We ran r²SCAN-D4//ωB97X-D3(BJ) on the gas-phase conversion of Ta(OH)3Br2 to Ta(OH)4Br via protonolysis by H2O with release of HBr (remark: the same calculation in ωB97M-V missed its lab check on activation energies) and found that its singlet TS enthalpy at 298 K with respect to the isolated reactants (step 1 of 2) is -18.5 kJ/mol.

When the gas-phase ligand exchange Nb((CH3)3CN)(N(CH3)2)3 + BCl3 → Nb((CH3)3CN)(N(CH3)2)2Cl + BCl2N(CH3)2 is calculated with ωB97M-V//ωB97X-D3(BJ) (remark: not checked against measurements), the singlet TS enthalpy at 298 K with respect to the isolated reactants (step 2 of 2) is -151.7 kJ/mol.

We ran ωB97M-V//ωB97X-D3(BJ) on the metathesis reaction RhF6 + SiCl4 → RhClF5 + SiCl3F in the gas phase (remark: not checked against measurements) and found that its relative enthalpy of the transition state at 298 K, quartet path, step 2/2, versus separated reactants is -82.9 kJ/mol.

When the gas-phase ligand exchange MoH2(EtCp)2 + AlH3 → MoH3(EtCp) + AlH2(EtCp) is calculated with PBE0-D3(BJ)//ωB97X-D3(BJ) (remark: not checked against measurements), the singlet TS enthalpy at 298 K with respect to the isolated reactants (step 1 of 2) is 71.2 kJ/mol.

We ran ωB97M-V//ωB97X-D3(BJ) on the gas-phase ligand exchange InF3 + SiCl4 → InClF2 + SiCl3F (remark: not checked against measurements; part of the path wasn't followed, so the barrier may be higher) and found that its activation enthalpy ΔH‡ at 298 K relative to separated reactants (singlet pathway) is -26.8 kJ/mol.

When the gas-phase ligand exchange Ti(N(CH3)2)2Cl2 + SiH2Cl2 → Ti(N(CH3)2)Cl3 + SiH2ClN(CH3)2 is calculated with PBE0-D3(BJ)//ωB97X-D3(BJ) (remark: not checked against measurements; a lower saddle may exist), the singlet TS enthalpy at 298 K with respect to the isolated reactants (step 2 of 2) is 11.3 kJ/mol.

We ran r²SCAN-D4//ωB97X-D3(BJ) on the gas-phase ligand-exchange reaction Co(acac)2 + SiCl4 → Co(acac)Cl + SiCl3OC(CH3)(CHC(CH3)(O)) (acac: acetylacetonate) (remark: not checked against measurements) and found that its relative enthalpy of the transition state at 298 K, quartet path, step 1/2, versus separated reactants is 32.6 kJ/mol.

When the metathesis reaction Nb(CH3)3Cl2 + Zn(C2H5)2 → Nb(C2H5)(CH3)3Cl + Zn(C2H5)Cl in the gas phase is calculated with ωB97M-V//ωB97X-D3(BJ) (remark: not checked against measurements; DFT didn't confirm the whole path; a lower saddle may exist; part of the path wasn't followed, so the barrier may be higher), the activation enthalpy ΔH‡ at 298 K relative to separated reactants (singlet pathway) is 15.9 kJ/mol.

When the gas-phase oxygen transfer Rh(EtCp) + N2O → RhO(EtCp) + N2 is calculated with ωB97M-V//ωB97X-D3(BJ) (remark: this method missed its lab check on activation energies; spin-contaminated; part of the path wasn't followed, so the barrier may be higher; a far lower saddle may exist), the activation enthalpy ΔH‡ at 298 K relative to separated reactants (singlet pathway) is 20.8 kJ/mol.

When the gas-phase conversion of Ta(OH)2I3 to Ta(OH)3I2 via protonolysis by H2O with release of HI is calculated with r²SCAN-D4//ωB97X-D3(BJ) (remark: the same calculation in ωB97M-V missed its lab check on activation energies), the singlet TS enthalpy at 298 K with respect to the isolated reactants (step 2 of 2) is -37.6 kJ/mol.

When the reaction of Ir(C5H7O2)(cod) with BCl3 in the gas phase to give Ir(cod)Cl and BCl2OC(CH3)(CHC(CH3)(O)) (acac: acetylacetonate, cod: 1,5-cyclooctadiene) is calculated with PBE0-D3(BJ)//ωB97X-D3(BJ) (remark: not checked against measurements), the singlet TS enthalpy at 298 K with respect to the isolated reactants (step 2 of 2) is -31.5 kJ/mol.

When the metathesis reaction Co(CH2CHCH2)(CO)3 + SiCl4 → CoCl(CO)3 + SiCl3CH2CHCH2 in the gas phase is calculated with ωB97M-V//ωB97X-D3(BJ) (ωB97X-V for some structures) (remark: not checked against measurements), the singlet TS enthalpy at 298 K with respect to the isolated reactants (step 2 of 2) is 159.4 kJ/mol.